Computed values

DFT-r2SCAN gives the (111) surface plane of strontium ruthenium tantalum oxide Sr2RuTaO6 (space group P21/c) an E_surf of 1.47 J/m2.
DFT-r2SCAN gives the (111) surface plane of double perovskite Ca2O6SbSc an E_surf of 1.48 J/m2.
DFT-PBEsol predicts that the (110) surface plane of sodium boride NaB6 (space group Pm-3m) has an E_surf of 1.82 J/m2.
DFT-r2SCAN predicts that the (210) surface of LiTl5O8 (space group F-43m) has an E_surf of 0.72 J/m2.
DFT-r2SCAN predicts that the (001) surface plane of hafnium titanium nitride Hf4TiN4 (space group I4/m) has an E_surf of 1.64 J/m2.
DFT-r2SCAN predicts that the (010) surface plane of loellingite iron diarsenide (spin polarisation off) has an E_surf of 1.41 J/m2.
DFT-r2SCAN predicts that the (0001) surface of InNbO3 (space group R-3) has an E_surf of 0.04 J/m2.
DFT-r2SCAN predicts that the (31-2) surface of Ti3Nb2C4 (space group C2/m) has an E_surf of 1.96 J/m2.
DFT-r2SCAN gives the (6-4-21) surface plane of Li6Mg intermetallic (space group R-3) an E_surf of 0.51 J/m2.
DFT-r2SCAN predicts that the (0001) surface plane of lithium iron germanide LiFe6Ge4 (space group R-3m) has an E_surf of 1.36 J/m2.
DFT-r2SCAN gives the (211) surface plane of Zr2Co2In intermetallic (space group P4/mbm) an E_surf of 1.88 J/m2.
DFT-r2SCAN predicts that the (110) surface plane of NbMo3 intermetallic (space group Immm) has an E_surf of 3.10 J/m2.
DFT-r2SCAN gives the (111) surface plane of HfMo2 intermetallic (space group Fd-3m) an E_surf of 3.02 J/m2.
DFT-r2SCAN gives the (010) surface of Mn3Cu5 (space group Cmmm) an E_surf of 1.64 J/m2.
DFT-r2SCAN gives the (21-30) surface plane of hafnium nickel antimonide Hf6NiSb2 (space group P-62m) (spin polarisation off) an E_surf of 1.83 J/m2.
DFT-r2SCAN predicts that the (100) surface of GeS2 (space group I-42d) has an E_surf of 0.53 J/m2.
DFT-r2SCAN predicts that the (111) surface plane of strontium zirconium oxide Sr3Zr2O7 (space group Cmcm) has an E_surf of 1.15 J/m2.
DFT-r2SCAN gives the (10-2) surface plane of Ba2P2Se6 (barium hexaselenohypodiphosphate) (space group P21/c) an E_surf of 0.27 J/m2.
r2SCAN+rVV10 gives the (150) surface plane of SnO (tin monoxide) (space group Cmcm) (remark: perhaps lowered by a distortion) an E_surf of 0.25 J/m2.
r2SCAN+rVV10 gives the (123) surface plane of Li2S4SiZn (space group I-4) (remark: perhaps lowered by a distortion) an E_surf of 0.73 J/m2.
DFT-r2SCAN predicts that the (112) surface of Pr2Rh2Cu (space group C2/c) has an E_surf of 1.25 J/m2.
DFT-r2SCAN predicts that the (101) surface of CsPt2P2 (space group I4/mmm) (remark: perhaps lowered by a distortion) has an E_surf of 0.24 J/m2.
DFT-r2SCAN predicts that the (001) surface of Y4CoCu3 (space group Pmm2) has an E_surf of 0.93 J/m2.
DFT-r2SCAN gives the (210) surface of cubic SrSnO3 (space group Pm-3m) an E_surf of 1.52 J/m2.
DFT-r2SCAN gives the (110) surface of Cu2CdGeSe2S2 (space group Pmn21) an E_surf of 0.28 J/m2.
DFT-r2SCAN predicts that the (103) surface plane of lanthanum nickel germanide LaNi5Ge2 (space group Immm) (spin polarisation off) has an E_surf of 1.34 J/m2.
r2SCAN+D4 gives the (01-11) surface plane of CdAs2 (cadmium diarsenide) (space group P-3m1) an E_surf of 0.39 J/m2.
DFT-r2SCAN predicts that the (121) surface plane of Ag2BGaS4 (space group I-4) has an E_surf of 0.53 J/m2.
r2SCAN+rVV10 predicts that the (01-12) surface of In3AsSe3 (space group R3m) has an E_surf of 0.31 J/m2.
DFT-r2SCAN gives the (103) surface plane of AsLuOZn (space group P4/nmm) (remark: may be polar) an E_surf of 0.94 J/m2.
DFT-r2SCAN gives the (310) surface plane of Mo3Ir intermetallic (space group Pm-3n) an E_surf of 3.03 J/m2.
DFT-r2SCAN gives the (110) surface of Ca2BeN2 (space group I4/mmm) an E_surf of 0.77 J/m2.